DFT results

barium lanthanum titanium oxide BaLaTi2O5 (space group P4/mmm), substitutional Hf on the Ba site (Hf_Ba), 1 out of 4 by PET-OMAD-S (machine-learned potential) → substitution energy E_sub 3.09 eV
lead hafnium oxide PbHfO3 (space group Ima2), neutral Pb-site vacancy (V_Pb), 30-atom host supercell, chemical potentials taken from the elemental phases by mBEEF (remark: doubtful: it includes the strain energy of another functional's geometry) → E_form 3.61 eV
molybdenum bismuth fluoride MoBiF6 (space group R-3) by PBEsol → highest spin magnetic moment among all atomic sites 1.903 Bohr magnetons
kyanite (Al2SiO5) (space group P-1, triclinic), bismuth incorporated on the aluminum sublattice (site 4 of 4), 1 in 8 by HSE06 → substitution energy E_sub 7.83 eV
L21 MgNi2Sb by PBEsol → formation energy from the elements -0.25 eV per atom
manganese germanide Mn2Ge (space group I4/mmm) by LDA (remark: doubtful: it includes the strain energy of another functional's geometry) → formation energy from the elements 0.20 eV per atom
infinite-layer CaCuO2, substitutional Fe on the Ca site (Fe_Ca), 1 out of 8 by HSE06 → highest spin magnetic moment among all atomic sites 4.153 Bohr magnetons
rubidium potassium chloride RbK2Cl3 (space group Immm) by PET-OMAD-S (machine-learned potential) → formation energy from the elements -1.98 eV per atom
thallium copper sulfide TlCu3S2 (space group C2/m), (110) slab, 10.9 Å thick film by MS1 → theoretical E_g (direct) 0.792 eV
TiPtAu intermetallic (space group I4mm) by PET-MAD-S 1.6 (machine-learned potential) → wavenumber of the lowest-lying optical phonon at the Brillouin zone centre (negative if imaginary) 102.7 1/cm
Y2PdAuAl4 intermetallic (space group Amm2), neutral Y-site vacancy (V_Y) (next to 10 Al, 2 Au, 3 Pd and 2 Y), supercell of 32 atoms by r²SCAN → density of states N(E) averaged over approximately E_F ± 0.4 eV 0.368 states/eV per atom
titanium molybdenum tantalum silicide TiMo2TaSi4 (space group Pmm2), neutral antisite Mo on the Ti sublattice (Mo_Ti), 32-atom host supercell, chemical potentials taken from the elemental phases by MS-B86bl (remark: doubtful: it includes the strain energy of another functional's geometry) → E_form 1.02 eV
Ti3MoAl2 intermetallic (space group Cmmm) by PBEsol+DMFT → theoretical band-gap energy 0.00 eV
TaRu3 intermetallic, (0001)-oriented film, about 9 Å thick, with cobalt in place of the outermost ruthenium by LDA (remark: doubtful) → E_vac − E_F 4.74 eV
yttrium aluminum oxide Y3AlO6 (space group R-3), neutral antisite Al on the Y sublattice (Al_Y), supercell of 40 atoms by r²SCAN → mean radial displacement of the defect's first coordination shell (positive outward) -0.174 angstrom, maximum host-atom displacement 0.595 angstrom
La4Ag3Zn (space group P4/mmm) by r²SCAN → a 3.800 angstrom, unit cell dimension c 15.21 angstrom
famatinite (Cu3SbS4), substitutional Na on the Cu site (Na_Cu) (site 1 of 2), 1 out of 12 by r²SCAN → a 5.448 angstrom, unit cell dimension c 10.71 angstrom, average of the 4 shortest interatomic distances from the doping site 2.587 angstrom, change in cell volume per atom 2.664 %
CaMg4Ag2 intermetallic (space group P42/mnm) by r²SCAN → density of states N(E) averaged over approximately E_F ± 0.4 eV 0.380 states/eV per atom
Ba2CaCr2O6 (space group I4/mmm), neutral O vacancy (next to 1 Cr), 44-atom cell, from the pure elements by r²SCAN+rVV10 (remark: doubtful: it includes the strain energy of another functional's geometry) → E_form 5.21 eV
CoNiCu3 intermetallic, (11-20)-oriented film, about 7 Å thick, with ruthenium in place of the outermost cobalt by r²SCAN (remark: doubtful) → E_vac − E_F 4.40 eV
NiCu15 (space group P-6m2), neutral H interstitial, 48-atom cell, Cu-rich by r²SCAN → E_form 0.17 eV
TaW3S4Se4 (space group Cm), Cl substituting for Se (site 4 of 4), 1 in 8 by HSE06+D3(BJ) → density of states N(E) averaged over approximately E_F ± 0.4 eV 0.136 states/eV per atom
Pt3Ag7 intermetallic (space group Pmm2) by PBEsol → wavenumber of the lowest-lying optical phonon at the Brillouin zone centre (negative if imaginary) 30.72 1/cm
WPd7 intermetallic (space group I4/mmm), substitutional Pt on the Pd site (Pt_Pd) (next to 8 Pd and 4 W), 1 out of 28 by HSE06 (remark: doubtful: it includes the strain energy of another functional's geometry) → substitution energy E_sub -0.28 eV